DFT results

Task: estimate the DFT (LDA) result for SnPb4MgSe2S4 (Pm).
Answer: formation energy referenced to the P2/m phases of MgPb4SnS6 and MgPb4SnSe6 5.679 meV per atom